DFT results

InGaB₂Sb₄ (#38) was studied in WC (remark: doubtful: it includes the strain energy of another functional's geometry), where its formation energy equals 0.34 eV atom⁻¹.